Task: estimate the PBEsol result for the rhombohedral MnFeNi2(11-20) surface in R3m (film 3.7 angstroms in thickness).
Answer: surface formation energy 2.87 J/m²

Task: estimate the r²SCAN result for the orthorhombic ZnTa2O6(100) surface in Imm2 (film 8.4 angstroms in thickness).
Answer: surface formation energy 1.22 J/m²

Task: estimate the HISS result for the monoclinic RhNbO4(001) surface in P2/c (film 12.8 angstroms in thickness) (remark: doubtful: it includes the strain energy of another functional's geometry).
Answer: surface formation energy 1.68 J/m²

Q: What does rev-vdW-DF2 give for the cubic ScTiIrNi(110) surface in F-43m (film 6.6 angstroms in thickness) (remark: doubtful: it includes the strain energy of another functional's geometry)?
A: The surface formation energy is 1.76 J/m².

Task: estimate the r²SCAN result for the orthorhombic SrHN(010) surface in Pnma (film 3.9 angstroms in thickness).
Answer: surface formation energy 0.63 J/m²

Task: estimate the r²SCAN result for the orthorhombic LaY4P5(010) surface in Immm (film 11.4 angstroms in thickness).
Answer: surface formation energy 0.74 J/m²

Q: What does PBEsol give for the rhombohedral CaScBi2(10-10) surface in R-3m (film 12.2 angstroms in thickness)?
A: The surface formation energy is 0.78 J/m².

Task: estimate the r2SCAN+SOC result for the (110) surface of Sr2AuBi in Fm-3m (8.3 Å film) (remark: doubtful: it includes the strain energy of another functional's geometry).
Answer: surface formation energy 0.54 J/m²

Q: What does PET-MAD-S 1.6 (machine-learned potential) give for the tetragonal MgRh3In2(110) surface in P4/mmm (film 6.7 angstroms in thickness)?
A: The surface formation energy is 1.53 J/m².

Task: estimate the SOGGA result for the monoclinic ordered Rb0.5K0.5N2(010) surface in C2/m (film 4.4 angstroms in thickness) (remark: doubtful: it includes the strain energy of another functional's geometry).
Answer: surface formation energy 0.27 J/m²

Q: What does PBEsol give for the orthorhombic NbW3Mo(010) surface in Fmm2 (film 6.7 angstroms in thickness)?
A: The surface formation energy is 3.38 J/m².

Task: estimate the HSE06 result for the orthorhombic Zr3SiO(100) surface in Cmcm (film 7.0 angstroms in thickness) (remark: doubtful: it includes the strain energy of another functional's geometry).
Answer: surface formation energy 2.07 J/m²

Task: estimate the HSE06 result for the hexagonal HfCu2(11-20) surface in P6/mmm (film 6.3 angstroms in thickness) (remark: doubtful: it includes the strain energy of another functional's geometry).
Answer: surface formation energy 1.99 J/m²

Task: estimate the r2SCAN+SOC result for the trigonal La2Pd6B(0001) surface in P-3m1 (film 21.2 angstroms in thickness) (remark: doubtful: it includes the strain energy of another functional's geometry).
Answer: surface formation energy 0.93 J/m²

Task: estimate the MACE-MPA-0 (machine-learned potential) result for the (110) surface of MgAg2Cu in Fm-3m (11.1 Å film).
Answer: surface formation energy 0.82 J/m²

Q: What does HSE06 give for the (11-20) surface of Zr4SnC2Se in P-6m2 (6.8 Å film) (remark: doubtful: it includes the strain energy of another functional's geometry)?
A: The surface formation energy is 2.09 J/m².

Q: What does PET-OMat-S (machine-learned potential) give for the (001) surface of TaNb2Si6 in C222 (19.7 Å film)?
A: The surface formation energy is 1.84 J/m².

Q: What does PBEsol give for the (101) surface of CaCu4Zn4 in I4/m (15.1 Å film)?
A: The surface formation energy is 1.30 J/m².

Task: estimate the r2SCAN+SOC result for the (110) surface of Sr2HgGe in Fm-3m (10.9 Å film).
Answer: surface formation energy 0.61 J/m²

Q: What does r²SCAN give for the monoclinic Cu2ZnSiSSe3(010) surface in Cm (film 11.5 angstroms in thickness)?
A: The surface formation energy is 0.56 J/m².

Task: estimate the PET-OMat-S (machine-learned potential) result for the tetragonal HfPd2Cu(110) surface in P4/mmm (film 7.1 angstroms in thickness).
Answer: surface formation energy 1.38 J/m²

Task: estimate the HSE06 result for the monoclinic Ti2IrSi2(010) surface in C2/m (film 3.9 angstroms in thickness) (remark: doubtful: it includes the strain energy of another functional's geometry).
Answer: surface formation energy 2.38 J/m²

Task: estimate the r²SCAN result for the monoclinic Li3SbNi2O6(010) surface in C2/m (film 4.5 angstroms in thickness).
Answer: surface formation energy 1.49 J/m²

Task: estimate the PBEsol result for the (100) surface of Ag2HgSI2 in Cmc21 (6.8 Å film).
Answer: surface formation energy 0.15 J/m²

Task: estimate the PBEsol result for the (110) surface of CoCu8 in I4/mmm (10.6 Å film).
Answer: surface formation energy 1.81 J/m²

Q: What does r2SCAN+rVV10 give for the rhombohedral MgCoO3(0001) surface in R-3 (film 9.0 angstroms in thickness) (remark: doubtful: it includes the strain energy of another functional's geometry)?
A: The surface formation energy is 1.13 J/m².

Q: What does EAM (force field) give for the tetragonal TaPd2Cu(110) surface in P4/mmm (film 6.0 angstroms in thickness)?
A: The surface formation energy is 1.59 J/m².

Task: estimate the HSE06 result for the rhombohedral KPrO2(11-20) surface in R-3m (film 3.6 angstroms in thickness) (remark: doubtful: it includes the strain energy of another functional's geometry).
Answer: surface formation energy 0.29 J/m²

Task: estimate the LDA result for the (100) surface of Ti2Ir in I4/mmm (6.1 Å film) (remark: doubtful: it includes the strain energy of another functional's geometry).
Answer: surface formation energy 3.23 J/m²

Q: What does r²SCAN give for the cubic RbK2P(110) surface in Fm-3m (film 16.8 angstroms in thickness)?
A: The surface formation energy is 0.32 J/m².

Q: What does PBEsol give for the tetragonal Pd2ZnIn2(100) surface in P4/mbm (film 3.4 angstroms in thickness)?
A: The surface formation energy is 1.32 J/m².

Q: What does SevenNet-l3i5 (machine-learned potential) give for the (110) surface of MgZn3O4 in Cmcm (11.0 Å film)?
A: The surface formation energy is 0.73 J/m².